DFT results

Nb3Mo3Ge2Si (space group P-62m, #189) / r²SCAN+SOC / formation energy from the elements -0.49 eV/atom
BaSr3Br4I4 (space group I4mm, #107) / r²SCAN / formation energy from the elements -2.34 eV/atom